formula, system, method, remark, q_stable at EF = E_VBM of monoclinic HfO2 [e], most stable charge state with the Fermi level at the conduction-band minimum of monoclinic HfO2 [e]
H interstitial defect in the vicinity of the monoclinic HfO2(001)/a-SiO2 interface, "within monoclinic HfO2 at a distance of 5.6 Å from interface 2, attached to 1 O and 3 Hf in charge states +1 and -1, respectively", DFT-HSE06, one site in one model; shallow levels aren't counted; its depth differs with its charge, 1, -1